DFT results

When a substitutional Y impurity at the Sn site paired with a substitutional Y impurity at the Sn site in alpha-tin monoxide in P4/nmm, no. 129 is calculated with r2SCAN meta-GGA, the metastable trap level Et − Ev (2+/+) is 0.20 eV and the metastable trap level Et − Ev (+/0) is 0.12 eV.

We ran DD-RSH-CAM on a substitutional La impurity at the Ca site in orthorhombic CaPdP₂O₇ in Imma, no. 74 and found that its trap level Et − Ev (+/0) is 3.56 eV and its donor ionization energy (+/0) is 1.48 eV.